Simulation summary

| crystal | symmetry | case | method | remark | diffusion activation energy at the equilibrium vacancy concentration under Zr-rich conditions [eV] | diffusion activation energy at the equilibrium vacancy concentration under Si-rich conditions [eV] |
|---|---|---|---|---|---|---|
| zirconium disilicide | Cmcm | vacancy-mediated migration of Cd, on Si's site, paired with a Si vacancy, axes c < a < b, rich limits from the pure elements or spontaneous vacancy formation, competing phases ignored | RPBE on r2SCAN geometries | the same calculation in r2SCAN missed its lab check; diffusion in real samples may be far faster | 1.20 | 2.03 |